Computed values

formula & space group & case & method & result & expt. \\
\hline
CsIrO$_{4}$ & I4$_{1}$/a, tetragonal & - & r²SCAN & density 5.01 g/cm³; energy above competing phases 94 meV/atom; cohesive energy 4.12 eV/atom & - \\
Li$_{24}$Nb$_{7}$VO$_{32}$ & R3m, rhombohedral & - & r²SCAN & density 3.92 g/cm³; energy above competing phases 11 meV/atom; cohesive energy 5.40 eV/atom & - \\
Ta2N & P-3m1 & - & r²SCAN & density 15.58 g/cm³; energy above competing phases 122 meV/atom; cohesive energy 7.81 eV/atom; states at Fermi level 0.37 per eV per atom & Ta2N (P63/mmc): cohesive energy 7.98 eV per atom (atomization enthalpy at 298 K, thermochemical cycle); Ta2N (hexagonal): density 15.81 g/cm³ \\
ScGeTe$_{4}$ & Cmc2$_{1}$, orthorhombic & - & r2SCAN+rVV10 & density 5.85 g/cm³; energy above competing phases 52 meV/atom; cohesive energy 3.62 eV/atom; states at Fermi level 0.29 per eV per atom & - \\
BaMn$_{2}$Ru$_{4}$O$_{11}$ & C2/c, monoclinic & - & r²SCAN & density 6.78 g/cm³; energy above competing phases 24 meV/atom; cohesive energy 5.25 eV/atom; states at Fermi level 0.29 per eV per atom & - \\
BaZnOTe & P63mc & - & r²SCAN & density 5.55 g/cm³; energy above competing phases 36 meV/atom; cohesive energy 4.00 eV/atom & - \\
ordered Hf$_{0.5}$Ti$_{0.5}$Se$_{2}$ & P2/m, monoclinic & - & r2SCAN+rVV10 & density 6.33 g/cm³; energy above competing phases 15 meV/atom; cohesive energy 5.14 eV/atom & - \\
Ni$_{2}$Zn$_{3}$Ge & Fd$\bar{3}$m, cubic & - & r²SCAN & density 8.24 g/cm³; energy above competing phases 13 meV/atom; cohesive energy 3.15 eV/atom; states at Fermi level 0.32 per eV per atom & density 7.96 g/cm³ (Ni2SiZn3 type, X-ray density, X-ray diffraction) \\
β-sodium metavanadate & - & - & r2SCAN+rVV10 & density 3.05 g/cm³; energy above competing phases 8 meV/atom; cohesive energy 5.43 eV/atom & density 2.92 g/cm³ (β, metamunirite, calculated from unit cell, X-ray) \\
Y$_{2}$NpRu$_{3}$ & P4/mmm, tetragonal & - & r²SCAN & density 10.17 g/cm³; energy above competing phases 110 meV/atom; cohesive energy 5.60 eV/atom; states at Fermi level 0.76 per eV per atom & - \\
ZnO & F-43m & - & r²SCAN & density 5.70 g/cm³; energy above competing phases 9 meV/atom; cohesive energy 3.76 eV/atom & ZnO (P63mc): cohesive energy 728.18 kJ/mol (enthalpy of atomisation at 298.15 K); ZnO (zincite, P63mc): density 5.675 g/cm³ (298 K, theoretical, from X-ray diffraction) \\
Bi$_{2}$SnTe$_{4}$ & R$\bar{3}$m, rhombohedral & - & r2SCAN+rVV10 & density 7.33 g/cm³; energy above competing phases -4 meV/atom; cohesive energy 2.93 eV/atom & density 7.49 g/cm³ (trigonal, calculated from lattice parameters) \\
SrAg & Pnma, orthorhombic & - & r2SCAN+rVV10 & density 5.25 g/cm³; energy above competing phases -32 meV/atom; cohesive energy 2.82 eV/atom; states at Fermi level 0.52 per eV per atom & SrAg (orthorhombic, Pnma): density 5.13 g/cm³ (X-ray diffraction) \\
Cd4BeS5 & I-4 & - & r2SCAN+rVV10 & density 4.60 g/cm³; energy above competing phases 21 meV/atom; cohesive energy 3.31 eV/atom & - \\
Rh$_{5}$Si$_{3}$ & Pbam, orthorhombic & - & r²SCAN & density 9.41 g/cm³; energy above competing phases 42 meV/atom; cohesive energy 5.93 eV/atom; states at Fermi level 0.51 per eV per atom & density 9.47 g/cm³ (Rh5Ge3 type) \\
AgGa$_{3}$P$_{2}$Te$_{2}$ & P$\bar{4}$m2, tetragonal & - & r2SCAN+rVV10 & density 5.33 g/cm³; energy above competing phases 62 meV/atom; cohesive energy 3.39 eV/atom & - \\
Ca3As4 & Fdd2 & - & r2SCAN+rVV10 & density 4.08 g/cm³; energy above competing phases 3 meV/atom; cohesive energy 3.82 eV/atom & - \\
Y16HgSi31 & Fmm2 & - & r²SCAN & density 4.47 g/cm³; energy above competing phases 92 meV/atom; cohesive energy 4.95 eV/atom; states at Fermi level 0.52 per eV per atom & - \\
ZrNi$_{5}$B$_{2}$ & C2/m, monoclinic & - & r²SCAN & density 8.00 g/cm³; energy above competing phases 186 meV/atom; cohesive energy 5.47 eV/atom; states at Fermi level 0.50 per eV per atom & - \\
Tm2GaTe & Cmcm & - & r²SCAN & density 8.84 g/cm³; energy above competing phases -6 meV/atom; states at Fermi level 0.56 per eV per atom & - \\
Mg$_{3}$Se$_{2}$S & Cc, monoclinic & - & r2SCAN+rVV10 & density 2.93 g/cm³; energy above competing phases 39 meV/atom; cohesive energy 3.83 eV/atom & - \\
Zn$_{3}$SeS$_{2}$ & Cc, monoclinic & - & r²SCAN & density 4.56 g/cm³; energy above competing phases 6 meV/atom; cohesive energy 3.06 eV/atom & - \\
Tb$_{5}$Pd$_{2}$Sb & I4/mcm, tetragonal & - & r²SCAN & density 9.14 g/cm³; energy above competing phases 8 meV/atom; states at Fermi level 0.70 per eV per atom & - \\
Ca7PbTi8Te8O48 & P312 & - & r2SCANh & density 4.76 g/cm³; energy above competing phases 3 meV/atom & - \\
ThMg2Si2 & P4/mmm & - & r²SCAN & density 5.41 g/cm³; energy above competing phases -19 meV/atom; cohesive energy 4.19 eV/atom; states at Fermi level 0.36 per eV per atom & - \\
Y$_{5}$Pd$_{2}$Te$_{2}$ & Cmce, orthorhombic & - & r2SCAN+rVV10 & density 6.44 g/cm³; energy above competing phases 21 meV/atom; cohesive energy 5.06 eV/atom; states at Fermi level 0.84 per eV per atom & - \\
ordered Zr$_{0.75}$Ti$_{0.25}$ & Pm$\bar{3}$m, cubic & - & r²SCAN & density 6.06 g/cm³; energy above competing phases 102 meV/atom; cohesive energy 5.34 eV/atom; states at Fermi level 1.32 per eV per atom & - \\
ZnIrB4C16N16 & C2/m & - & r2SCAN+rVV10 & density 2.12 g/cm³; energy above competing phases 598 meV/atom; cohesive energy 5.90 eV/atom & - \\
YAl$_{7}$C$_{32}$N$_{16}$H$_{32}$Br$_{24}$ & C2, monoclinic & - & r2SCAN+D4 & density 2.67 g/cm³; energy above competing phases 210 meV/atom & - \\
HoRuSi$_{2}$ & P2$_{1}$/m, monoclinic & - & r²SCAN & density 7.67 g/cm³; energy above competing phases 9 meV/atom; states at Fermi level 0.38 per eV per atom & - \\
Sc$_{6}$Co$_{2}$Al & Immm, orthorhombic & spin polarisation off & r²SCAN & density 3.91 g/cm³; cohesive energy 4.38 eV/atom; states at Fermi level 0.911 per eV per atom & - \\
V$_{2}$Co$_{21}$B$_{6}$ & Fm$\bar{3}$m, cubic & - & r²SCAN & density 8.37 g/cm³; energy above competing phases 39 meV/atom; cohesive energy 5.19 eV/atom; states at Fermi level 0.71 per eV per atom & - \\